Calculated properties

16H polytype of CdI2 (P63mc) by r²SCAN+rVV10 -> splitting between the lowest and next conduction bands at the conduction band minimum 0.04 eV, smallest energy separation to the next band among states near the valence band maximum 0.00 eV, lowest hole effective mass in any crystal direction 1.16 mₑ, m_h* along the heaviest direction 2.70 mₑ, magnitude of the exchange splitting of the valence band edge 0.00 eV, vertical energy spacing from the valence band edge to the next band below 0.02 eV
In2Ge2O7 (Fd-3m) by r²SCAN -> splitting between the lowest and next conduction bands at the conduction band minimum 3.38 eV, smallest energy separation to the next band among states near the valence band maximum 0.00 eV, lowest hole effective mass in any crystal direction 4.03 mₑ, m_h* along the heaviest direction 4.03 mₑ, magnitude of the exchange splitting of the valence band edge 0.00 eV, vertical energy spacing from the valence band edge to the next band below 0.00 eV
Ca2Mg2As2O (C2/m) by r²SCAN -> splitting between the lowest and next conduction bands at the conduction band minimum 1.09 eV, smallest energy separation to the next band among states near the valence band maximum 0.43 eV, lowest hole effective mass in any crystal direction 0.20 mₑ, m_h* along the heaviest direction 2.28 mₑ, magnitude of the exchange splitting of the valence band edge 0.00 eV, vertical energy spacing from the valence band edge to the next band below 0.68 eV
calcite-type InBO3 (R-3c) by r²SCAN+rVV10 -> splitting between the lowest and next conduction bands at the conduction band minimum 3.53 eV, smallest energy separation to the next band among states near the valence band maximum 0.20 eV, lowest hole effective mass in any crystal direction 1.36 mₑ, m_h* along the heaviest direction 3.92 mₑ, magnitude of the exchange splitting of the valence band edge 0.00 eV, vertical energy spacing from the valence band edge to the next band below 0.56 eV
Al4CON2 (I-42m, no. 121) by r²SCAN -> splitting between the lowest and next conduction bands at the conduction band minimum 0.60 eV, smallest energy separation to the next band among states near the valence band maximum 0.48 eV, lowest hole effective mass in any crystal direction 0.67 mₑ, m_h* along the heaviest direction 1.46 mₑ, magnitude of the exchange splitting of the valence band edge 0.00 eV, vertical energy spacing from the valence band edge to the next band below 0.67 eV
V2MoO8 (Cmm2) by r²SCAN+rVV10 -> splitting between the lowest and next conduction bands at the conduction band minimum 1.47 eV, smallest energy separation to the next band among states near the valence band maximum 0.00 eV, lowest hole effective mass in any crystal direction 1.01 mₑ, m_h* along the heaviest direction 45.9 mₑ, magnitude of the exchange splitting of the valence band edge 0.00 eV, vertical energy spacing from the valence band edge to the next band below 0.04 eV
CaGe4O9 (P321) by r²SCAN -> splitting between the lowest and next conduction bands at the conduction band minimum 1.97 eV, smallest energy separation to the next band among states near the valence band maximum 0.00 eV, lowest hole effective mass in any crystal direction 6.55 mₑ, m_h* along the heaviest direction 19.48 mₑ, magnitude of the exchange splitting of the valence band edge 0.00 eV, vertical energy spacing from the valence band edge to the next band below 0.13 eV
SrGe2O5 (C2/c, no. 15) by r²SCAN -> splitting between the lowest and next conduction bands at the conduction band minimum 0.96 eV, smallest energy separation to the next band among states near the valence band maximum 0.00 eV, lowest hole effective mass in any crystal direction 3.17 mₑ, magnitude of the exchange splitting of the valence band edge 0.00 eV, vertical energy spacing from the valence band edge to the next band below 0.03 eV